DFT results

w-aluminium nitride, Zn–H defect pair (Zn(Al)–Hᵢ), most stable configuration of each charge state / HSE06 hybrid DFT (remark: a charge isn't stable at this strain; not checked against measurements) / change in defect formation energy at +2% biaxial strain in the (001) plane for charge state +1, with the Fermi level at the VBM: -61 meV
β-gallia, Zn atom occupying a Ga lattice site, most stable configuration of each charge state / HSE06 hybrid DFT (remark: the supercell may bias an open shell's anisotropy; a charge isn't stable at this strain; not checked against measurements) / strain-induced shift in formation energy under +2% in-plane biaxial strain on (001), charge state q = 0: -115 meV
θ-Al2O3 in C2/m, F on O's site next to N on O's site, in its lowest form at each charge / HSE06 hybrid DFT (remark: a charge isn't stable at this strain; not checked against measurements) / change in defect formation energy at +2% biaxial strain in the (001) plane for charge state -2, with the Fermi level at the VBM: -406 meV
hafnium zirconate (HfZrO₄) in Pc, vacancy–H defect pair (V(O)–Hᵢ), atomically ordered alloy, global-minimum geometry for each charge state q / HSE06 hybrid DFT (remark: the supercell may bias an open shell's anisotropy; a charge isn't stable at this strain; not checked against measurements) / change in defect formation energy at +2% biaxial strain in the (001) plane for charge state -2, with the Fermi level at the VBM: 140 meV